Zr₃N₂S (space group P6₃/mmc, hexagonal), Se_S center, 1 in 6 by r2SCAN+SOC -> electronic DOS in a window of about ±0.4 eV centered on the Fermi energy 0.286 states/eV per atom
PbTi₂O₅ (space group Pmmn, orthorhombic), (100) surface, 5.6 Å film by DFT (PBEsol) -> ionization potential 5.3 eV